Computed values

## acac-release step SiH2OC(CH3)(CHC(CH3)(O))* ⟶ acac* + SiH2* at the Mo(111) surface, acac: acetylacetonate
rev-vdW-DF2 results
remark: this method missed its lab check; the barrier may be too low, as DFT didn't follow the whole path
transition-state energy relative to the adsorbed reactant: 0.46 eV